First-principles data

DFT (PBEsol) gives Cd₃Zn₃Te₄Se₂ (space group Cm, monoclinic) an electron band mass of 0.06 m0.